DFT results

Formula & Space group & System & Theory & Remark & Result \\
\hline
HoAuIn & P-62m & - & r2SCAN & - & highest phonon energy ħω_max 21 meV \\
β-bismuth trifluoride & - & - & r2SCAN & - & root-mean-square displacement of bismuth atoms along a at 298 K 0.084 Å; root-mean-square displacement of bismuth atoms along b at 298 K 0.081 Å; root-mean-square displacement of bismuth along the c axis at 298 K 0.096 Å; root-mean-square displacement of fluorine atoms along a at 298 K 0.122 Å; root-mean-square displacement of fluorine atoms along b at 298 K 0.110 Å; root-mean-square displacement of fluorine along the c axis at 298 K 0.124 Å \\
LaAgF$_{4}$ & P4/mmm, tetragonal & holes & HSE06 + spin-orbit coupling & The holes are so heavy that they may hop rather than move in bands, which the calculation assumes & thermopower at 900 K for a doping level of 1e+18 cm⁻³ 883 uV/K; thermopower at 900 K for a doping level of 1e+19 cm⁻³ 684 uV/K; thermopower at 900 K for a doping level of 1e+20 cm⁻³ 486 uV/K; thermopower at 900 K for a doping level of 1e+21 cm⁻³ 286 uV/K \\
L12 VRh$_{3}$ & - & 600 K & r2SCAN & - & median phonon MFP for thermal transport 6.3 nm; median group velocity v$_{g}$ of the heat carriers 2.3 km s⁻¹; median τ$_{ph}$ (heat carriers) 2.6 ps \\
Zn$_{2}$TeSe & I$\bar{4}$2d, tetragonal & - & r2SCAN + spin-orbit coupling & - & intrinsic carrier concentration at 900 K 7.4e+14 cm^-3 \\
holmium aluminate (HoAlO$_{3}$) & Pnma, orthorhombic & 600 K & r2SCAN & - & cubic anharmonic force as a percentage of the harmonic force at classical thermal displacements 17; percent of heat-carrying phonon scattering due to four-phonon processes 9; Wigner coherence term as a percentage of total κ$_{L}$ 16 \\
CaWON2 & P1 & - & r2SCAN & signs depend on the cell's orientation & lattice-mediated part of the Pockels coefficient r$_{33}$ -36.8 pm/V; lattice-mediated part of the Pockels coefficient r$_{13}$ -20.7 pm/V; lattice-mediated part of the Pockels coefficient r$_{51}$ -14.3 pm/V; lattice-mediated part of the Pockels coefficient r$_{23}$ -11.8 pm/V; lattice-mediated part of the Pockels coefficient r$_{31}$ 11.2 pm/V; lattice-mediated part of the Pockels coefficient r$_{12}$ -8.52 pm/V \\
1T-tantalum carbosulfide & P$\bar{3}$m1, trigonal & - & r2SCAN+rVV10 & - & Ta phonon band center 140 1/cm; C phonon band center 598 1/cm; S phonon band center 305 1/cm \\